First-principles data

When platinum in an interstitial position in 2H-WSe2 is calculated with DD-RSH-CAM (remark: this charge state isn't settled), the distance from the Pt atom to its nearest neighbour, Se (charge +1) is 2.32 Å.